First-principles data

According to r2SCAN+SOC, a neutral La vacancy in La-Ir-In-Sn compound La₃IrIn₃Sn₂ in #157 (27-atom cell, from the pure elements) (remark: doubtful: it includes the strain energy of another functional's geometry) has a formation energy of 3.18 eV.
According to GGA-PBEsol, a neutral Al antisite on the Ti site in Ti-Cu-Al compound Ti₂Cu₃Al in #194 (36-atom cell, from the pure elements) has a formation energy of -0.25 eV.
At the HSE level, a neutral Sc-on-Al antisite in YScAlInN4 in P2/m (32-atom cell, from the pure elements) (remark: doubtful: it includes the strain energy of another functional's geometry) shows a formation energy of -1.99 eV.
According to LDA, a neutral Se vacancy (site 3 of 3) in PdNb₂Se₆ (palladium niobium selenide) in #12 (27-atom cell, from the pure elements) (remark: doubtful: it includes the strain energy of another functional's geometry) has a formation energy of 1.85 eV.